{"formula": "(201) Mg8Ir2Au surface", "sg": "C2/m", "case": "outermost layer Mg, subsurface Mg and Mg", "xc": "DFT (r2SCAN)", "change in distance of the outermost Mg atoms from the slab midplane on relaxation [Å]": -0.11}
{"formula": "RuAsTe", "sg": "P2_1/c", "case": "V_Ru center", "xc": "r2SCAN with HSE06 band edges", "remark": "further charges may be stable", "transition level ε(0/-1) measured from the VBM [eV]": 0.81, "transition level ε(0/-1) measured down from the CBM [eV]": 0.83, "transition level ε(-1/-2) measured from the VBM [eV]": 1.04, "transition level ε(-1/-2) measured down from the CBM [eV]": 0.60}
{"formula": "Ag2Ni2AsO6", "sg": "C2/m", "xc": "DFT (r2SCAN)", "magnetisation μ0M [T]": 0.26, "spin polarisation P(EF) [%]": 100}
{"formula": "hexagonal RbMgF3", "sg": "P63/mmc", "case": "Sc on Mg's site, site 2a at 0 0 0", "xc": "r2SCAN with HSE06 band edges", "remark": "further charges may be stable", "transition level ε(+1/0) measured from the VBM [eV]": 7.47, "transition level ε(+1/0) measured down from the CBM [eV]": 1.83}